amorphous In-Ga-Zn-O (In:Ga:Zn = 1:1:4), In atom (bonded to 5 O at 2.02 to 2.26 Å), quenched sample no. 2, free of defects
functional: DFT (r2SCAN)
remark: such values missed their lab check, which had only other elements; a learned potential made the glass
quadrupole coupling C_Q of ¹¹⁵In: -163 MHz
field-gradient asymmetry η: 0.34

underdense amorphous InGaZnO4 of density 5.24 g/cm³, In atom (bonded to 5 O; 3.14 Å from the defect) at interstitial H (charge +1; as a hydroxyl; nearest metals In at 2.6 Å, In at 2.6 Å, In at 2.9 Å, Ga at 3.1 Å and In at 3.1 Å)
functional: HSE06 on r²SCAN geometries
remark: such values missed their lab check, which had only other elements; a learned potential made the glass
quadrupole coupling C_Q of ¹¹⁵In: 233 MHz

amorphous In-Ga-Zn-O (In:Ga:Zn = 3:1:1), In atom (bonded to 6 O at 2.14 to 2.28 Å), quenched sample no. 2, free of defects
functional: HSE06 on r²SCAN geometries
remark: such values missed their lab check, which had only other elements; a learned potential made the glass
quadrupole coupling C_Q of ¹¹⁵In: -186 MHz

a-In-Zn-O (cation ratio In:Zn = 5:1), In atom (bonded to 6 O at 2.09 to 2.52 Å), quenched sample no. 1, free of defects
functional: HSE06 on r²SCAN geometries
remark: such values missed their lab check, which had only other elements; a learned potential made the glass
quadrupole coupling C_Q of ¹¹⁵In: 335 MHz

amorphous In-Ga-Zn-O (In:Ga:Zn = 10:1:1), In atom (neighbours O at 2.13, 2.16, 2.19, 2.22 and 2.24 Å; H at 1.94 Å; nearest metal In at 3.18 Å; 1.94 Å from the defect) at an O vacancy holding two H (charge 0; as two H on metals; the missing O was bonded to 3 In and 1 Zn; nearest metals In at 2.1 Å, In at 2.2 Å, Zn at 2.3 Å, In at 3.1 Å and In at 3.2 Å)
functional: HSE06 on r²SCAN geometries
remark: such values missed their lab check, which had only other elements; a learned potential made the glass; the sign means little, as η is near 1
quadrupole coupling C_Q of ¹¹⁵In: -123 MHz
field-gradient asymmetry η: 0.89

amorphous In-Ga-Zn-O (In:Ga:Zn = 4:2:3), In atom (bonded to 4 O at 1.98 to 2.12 Å), quenched sample no. 2, free of defects
functional: r²SCAN with semicore states
remark: such values missed their lab check, which had only other elements; a learned potential made the glass
quadrupole coupling C_Q of ¹¹⁵In: -380 MHz

amorphous In-Ga-Zn-O (In:Ga:Zn = 2:1:1), In atom (bonded to 6 O at 2.10 to 2.38 Å), quenched sample no. 7, free of defects
functional: r²SCAN with semicore states
remark: such values missed their lab check, which had only other elements; a learned potential made the glass
quadrupole coupling C_Q of ¹¹⁵In: -252 MHz

amorphous In-Ga-Zn oxide (In:Ga:Zn = 3:2:1), In atom (bonded to 6 O; 3.74 Å from the defect) at an O vacancy (charge +2; the missing O was bonded to 2 In and 2 Ga; nearest metals In at 2.2 Å, Ga at 2.2 Å, Ga at 2.3 Å, In at 2.4 Å and In at 3.0 Å)
functional: DFT (r2SCAN)
remark: such values missed their lab check, which had only other elements; a learned potential made the glass; includes a lasting rearrangement of the glass
quadrupole coupling C_Q of ¹¹⁵In: 300 MHz
field-gradient asymmetry η: 0.78